- distorted, bare (100) slab of cubic TaN, Co atom (bonded to 5 C; one of 2 alike) of intact adsorbed dicobalt hexacarbonyl tert-butylacetylene, surface concentration Γ = 0.65 nm⁻²: r2SCAN+rVV10 (remark: the thin slab distorts; the surface is metastable, as it has a lower form; a lower magnetic state wasn't used; partly dissociated, with a bond stretched by over 18%) shortest bond length Co-C 1.74 Å, longest bond length Co-C 2.06 Å, height above the adsorbate-free surface's top heavy atom 2.6 Å
- bare Ni(111), Co atom (in C6H5CoO; bonded to 6 C, and to 2 Ni of the surface) of the adsorbed product of the step CoCp(CO)2 → Co(C5H5)(CO)* + CO*, coverage 1.20 per nm²: r2SCAN+rVV10 (remark: the product may have lower forms) shortest bond length Co-C 1.79 Å, longest bond length Co-C 2.10 Å, shortest bond length Co-Ni (to the surface) 2.27 Å, longest bond length Co-Ni (to the surface) 2.46 Å, height above the adsorbate-free surface's top heavy atom 2.0 Å
- clean m-HfO2(-111), Co atom (in C11H10Co2O5; bonded to 4 C and Co, and to O of the surface) of the adsorbed product of the step CCTBA → CO* + C11H10Co2O5* (CCTBA dissociates at its Co-C bond), surface concentration Γ = 0.76 nm⁻²: r2SCAN+rVV10 (remark: the product may have lower forms) shortest bond length Co-C 1.71 Å, longest bond length Co-C 1.94 Å, bond length Co-Co 2.45 Å, bond length Co-O (to the surface) 2.01 Å, height above the adsorbate-free surface's top heavy atom 1.8 Å